Simulation summary

Crystal; Space group; Method; Electronic density of states at the Fermi level N(EF) [per eV per atom]
Ti2W; I4/mmm; DFT (r2SCAN); 1.15
Ag6 Br12 Rh1; R-3; r²SCAN+rVV10; 0.44
Fe2 Ge1 Ti1; P4/mmm; DFT (r2SCAN); 0.47
Ni2 Ti1 Zr2; Immm; DFT (r2SCAN); 1.21
Ga1 Mg2 Si1; P2_1/m; DFT (r2SCAN); 0.19
BaSrAgGe; F-43m; DFT (r2SCAN); 0.70
Ga4 La2 Rh1 Zn3; P-4m2; DFT (r2SCAN); 0.54
Hf1 In1 Pt1 Rh1; I-4m2; DFT (r2SCAN); 0.18
Fr1 Te5 U1 Zr1; Pmma; r²SCAN+rVV10; 0.32
Ag3 Bi8 S13; C2/m; r²SCAN+rVV10; 0.14
In1 O8 Pd6; Fm-3m; DFT (r2SCAN); 0.44
In2 Rh1 Sc1; Cmcm; DFT (r2SCAN); 0.49